Calculated properties

Crystal  Case  Functional  Remark  log10 of the forward rate constant in s⁻¹ at 200 °C  log10 of the forward rate constant in s⁻¹ at 300 °C  log10 of the forward rate constant in s⁻¹ at 400 °C
the reaction PtCl2(CO)2* → PtCl(CO)2* + Cl* on Si-terminated PtSi(011) (axes b < a < c) precovered with 17.7 Pt per nm²  1.58 nm² cell  harmonic transition-state theory on optB88-vdW//rev-vdW-DF2  the same calculation in rev-vdW-DF2 missed its lab check on clean surfaces' barriers; the surface itself rearranges; an adsorbed state may be short-lived; may be too fast, as any rise to the separated fragments isn't counted  10.0  10.4  10.7